Calculated properties

We ran r²SCAN+rVV10 on a rutile cell of 16 TiO2 formula units in which 1 La and 1 P occupy Ti sites (lowest arrangement found, stress-free, space group P1) (remark: not checked against measurements; the rutile cell is partly reconstructed; the rutile cell can't hold a distortion that may lower it) and found that its effective coordination number (ECN) of phosphorus is 4, its greatest distance of any P atom from its ideal site is 0.82 Å, its mean bond distance around La is 2.342 Å, its shortest La–ligand distance is 2.290 Å, its effective coordination number (ECN) of lanthanum is 6 and its greatest distance of any La atom from its ideal site is 0.39 Å.